DFT results

Q: What does rev-vdW-DF2 give for the AlH(a) → Al(a) + H(a) dissociation step on the Ru(0001) facet (remark: this method puts whole depositions too far uphill)?
A: The ΔE<sub>rxn</sub> (species adsorbed separately) is -0.20 eV.

Task: estimate the r2SCAN+rVV10 result for the reaction aniline → NHPh* + H* (by N-H scission, with the H going to the surface's O) on (2×1)-O/Mo(110) with 1/2 ML of O at 3-fold sites (simulation cell cross-section 1.12 nm²) (remark: not checked against measurements).
Answer: reaction energy to the adsorbed products relative to the separated reactants (annealed surface) -0.98 eV